- YAgTeSe (space group Cmm2): r2SCAN mean nearest-neighbour (NN) distance of tellurium for a coordination number of 5 2.970 angstrom
- Nb4 Se1 Te1 (space group Imma): r2SCAN+D3(BJ) mean nearest-neighbour (NN) distance of tellurium for a coordination number of 5 2.894 angstrom